With DD-RSH-CAM, we obtain for a chromium substitutional on molybdenum (Cr$_\text{Mo}$) in rhombohedral MoS$_2$ a Cr–S nearest-neighbour bond length for charge 0 of 2.36 Å, a Cr dopant offset from the lattice site at q = 0 of 0.00 Å, a Cr–S nearest-neighbour bond length for charge -1 of 2.35 Å, a Cr dopant offset from the lattice site at q = -1 of 0.11 Å, a Cr–S nearest-neighbour bond length for charge -2 of 2.35 Å and a Cr dopant offset from the lattice site at q = -2 of 0.12 Å.